Simulation summary

With r²SCAN, we obtain for C15 ScNi2 a DOS within ~0.2 eV of E_F of 0.677 states/eV per atom. Calculations on L12 Fe3Pt (spins parallel) with GGA-PBEsol (remark: doubtful) yield a DOS within ~0.2 eV of E_F of 1.176 states/eV per atom and a spin polarisation near the Fermi level of -38.67 %.